Simulation summary

According to r²SCAN, ordered In0.5Ga0.5W3Te3 in P-6 has a magnetic moment of 0.0 μB per atom.

According to r²SCAN, CaCdHf2O6 in R3 has a magnetic moment of 0.0 μB per atom.

At the r2SCAN+U level, Ba2SrLa2Cu2Ti3O15 in Pc shows a magnetic moment of 0.0 μB per atom.

At the r²SCAN level, In3TaS4 in I-43m shows a magnetic moment of 0.0 μB per atom.

According to r²SCAN, Hf3PdSb7 in P21/m has a magnetic moment of 0.0 μB per atom.

At the r²SCAN level, Ba4AgHgGeSb in P4/mmm shows a magnetic moment of 0.0 μB per atom.

According to r2SCAN+rVV10, Cs20Ag8BiAu2Ta9Te40 in F222 has a magnetic moment of 0.0 μB per atom.

According to r2SCAN+rVV10, ordered CuGaTe1.5Se0.5 in C2 has a magnetic moment of 0.0 μB per atom.

At the HSE level, MgRu(SO4)2 in C2/m shows a magnetic moment of 0.0 μB per atom.

According to r²SCAN, Li3Au28Zn18In7 in R3 has a magnetic moment of 0.0 μB per atom.

At the r²SCAN level, LaP3O9 in C2221 shows a magnetic moment of 0.0 μB per atom.

When PrNi (Cmcm) is measured, the saturation moment per atom is 1.13 μB (bulk magnetization). According to r²SCAN, PrNi in Cmcm (remark: 4f moments left out) has a magnetic moment of 0.0 μB per atom.

At the r²SCAN level, TiBeSi in Pnma shows a magnetic moment of 0.0 μB per atom.

At the r2SCAN+U level, MnAlTi5TaO16 in Cmm2 shows a magnetic moment of 0.0 μB per atom.

At the r2SCAN+rVV10 level, Be4PoSe3 in Pm shows a magnetic moment of 0.0 μB per atom.

At the r²SCAN level, Cu3PS4 in I-42m shows a magnetic moment of 0.0 μB per atom.